| compound | space group | functional | strong-absorption edge at α = 10 × 10⁴ cm⁻¹ [eV] | optical reflectivity at a wavelength of 589 nm [%] | refractive index at 589 nm | 589 nm extinction coefficient | refractive index at 193 nm | 193 nm extinction coefficient |
|---|---|---|---|---|---|---|---|---|
| Ta2LuYN4O2 | #42 | hybrid DFT (HSE06) | 2.393 | 29.89 | 3.411 | 0.056 | 2.073 | 1.577 |